Y4AsBiSb2 (space group Cmmm, No. 65), biaxially strained by -3.6% in the (001) plane, cell otherwise fixed by PBEsol → density of electronic states g(E) within roughly 0.2 eV on either side of the Fermi level 0.165 states/eV per atom, elastic strain energy 39.57 meV atom⁻¹, mean in-plane stress (negative in compression) -6.903 GPa
La2CuZn (space group Pmm2, No. 25) by r2SCAN → density of electronic states g(E) within roughly 0.2 eV on either side of the Fermi level 0.713 states/eV per atom, mean Fermi velocity ⟨vF⟩ 3.775 10⁵ m/s, intraband plasma frequency ωp (isotropic average) 3.751 eV, directionally averaged resistivity–mean free path product 17.38 10⁻¹⁶ Ω m²
ordered Ba0.5Sr0.5Zn2 (space group Imm2, No. 44) by rev-vdW-DF2 → density of electronic states g(E) within roughly 0.2 eV on either side of the Fermi level 0.623 states/eV per atom
Ta2Pb (space group I4/mmm, No. 139), (110) plane strained biaxially by -3.6% by HSE06 → density of electronic states g(E) within roughly 0.2 eV on either side of the Fermi level 0.264 states/eV per atom, mean Fermi velocity ⟨vF⟩ 6.288 10⁵ m/s, elastic strain energy 61.65 meV atom⁻¹, mean in-plane stress (negative in compression) -15.52 GPa